Calculated properties

1. Ni<sub>2</sub>SeS [Cmm2], temperature: 300 K: DFT (r2SCAN) (remark: metallic, and in good metals electrons carry most of the heat; the lattice part leaves out scattering by electrons, so may be too high) lattice thermal conductivity κ<sub>L</sub> of an individual 100 nm crystallite along the a axis 1.8 W/(m·K), κ<sub>L</sub> along b in a single 100 nm grain 1.9 W/(m·K), phonon thermal conductivity in the c direction inside one 100 nm grain 1.8 W/(m·K)
2. LuTiO<sub>3</sub>Cl [C2/m], temperature: 600 K: DFT (r2SCAN) lattice thermal conductivity κ<sub>L</sub> of an individual 100 nm crystallite along the a axis 1.8 W/(m·K), κ<sub>L</sub> along b in a single 100 nm grain 2.8 W/(m·K), phonon thermal conductivity in the c direction inside one 100 nm grain 1.1 W/(m·K)
3. Mg<sub>3</sub>MoO<sub>6</sub> [R-3], temperature: 300 K: DFT (r2SCAN) lattice thermal conductivity κ<sub>L</sub> of an individual 100 nm crystallite along the a axis 2.9 W/(m·K), κ<sub>L</sub> along b in a single 100 nm grain 2.9 W/(m·K), phonon thermal conductivity in the c direction inside one 100 nm grain 2.4 W/(m·K)
4. double perovskite Sr<sub>2</sub>HoRuO<sub>6</sub>, temperature: 300 K: DFT (r2SCAN) lattice thermal conductivity κ<sub>L</sub> of an individual 100 nm crystallite along the a axis 2.4 W/(m·K), κ<sub>L</sub> along b in a single 100 nm grain 2.4 W/(m·K), phonon thermal conductivity in the c direction inside one 100 nm grain 2.5 W/(m·K)
5. Zr<sub>2</sub>RuPtSb<sub>2</sub> [I-42d], temperature: 300 K: DFT (r2SCAN) lattice thermal conductivity κ<sub>L</sub> of an individual 100 nm crystallite along the a axis 6.7 W/(m·K), κ<sub>L</sub> along b in a single 100 nm grain 6.7 W/(m·K), phonon thermal conductivity in the c direction inside one 100 nm grain 5.8 W/(m·K)
6. Sr<sub>2</sub>SeS [R-3m], temperature: 600 K: r2SCAN+rVV10 lattice thermal conductivity κ<sub>L</sub> of an individual 100 nm crystallite along the a axis 3.0 W/(m·K), κ<sub>L</sub> along b in a single 100 nm grain 3.0 W/(m·K), phonon thermal conductivity in the c direction inside one 100 nm grain 2.9 W/(m·K)
7. BaPtTeO<sub>6</sub> [P312], temperature: 300 K: DFT (r2SCAN) lattice thermal conductivity κ<sub>L</sub> of an individual 100 nm crystallite along the a axis 7.4 W/(m·K), κ<sub>L</sub> along b in a single 100 nm grain 7.4 W/(m·K), phonon thermal conductivity in the c direction inside one 100 nm grain 2.7 W/(m·K)
8. PrYbSe3 [Cmcm], at 300 K: r2SCAN+rVV10 lattice thermal conductivity κ<sub>L</sub> of an individual 100 nm crystallite along the a axis 2.5 W/(m·K), κ<sub>L</sub> along b in a single 100 nm grain 1.1 W/(m·K), phonon thermal conductivity in the c direction inside one 100 nm grain 1.4 W/(m·K)
9. Ba3Al2N4 [C2/c], at 300 K: DFT (r2SCAN) lattice thermal conductivity κ<sub>L</sub> of an individual 100 nm crystallite along the a axis 1.4 W/(m·K), κ<sub>L</sub> along b in a single 100 nm grain 2.0 W/(m·K), phonon thermal conductivity in the c direction inside one 100 nm grain 2.1 W/(m·K)
10. K<sub>3</sub>BP<sub>2</sub> [C2/c], temperature: 300 K: r2SCAN+rVV10 lattice thermal conductivity κ<sub>L</sub> of an individual 100 nm crystallite along the a axis 1.0 W/(m·K), κ<sub>L</sub> along b in a single 100 nm grain 0.76 W/(m·K), phonon thermal conductivity in the c direction inside one 100 nm grain 1.1 W/(m·K)
11. HgVO<sub>3</sub> [P-1], temperature: 300 K: r2SCAN+rVV10 lattice thermal conductivity κ<sub>L</sub> of an individual 100 nm crystallite along the a axis 3.3 W/(m·K), κ<sub>L</sub> along b in a single 100 nm grain 1.2 W/(m·K), phonon thermal conductivity in the c direction inside one 100 nm grain 1.4 W/(m·K)
12. CaNi<sub>2</sub>O<sub>4</sub> [P2/c], temperature: 300 K: r2SCAN+U lattice thermal conductivity κ<sub>L</sub> of an individual 100 nm crystallite along the a axis 4.6 W/(m·K), κ<sub>L</sub> along b in a single 100 nm grain 6.7 W/(m·K), phonon thermal conductivity in the c direction inside one 100 nm grain 4.0 W/(m·K)